Simulation summary

clean Si(100) (p(2×2), buckled dimers), recoil ejection of Si from the surface, kick along the outward normal to the Si atom, which has 3 Si-Si bonds to the surface and is outermost, 1.18 nm² cell at 0 K / r2SCAN meta-GGA (remark: on a coarse k-mesh that may miss the band edges) / theoretical electronic band gap of the surface slab before the recoil impulse 0.47 eV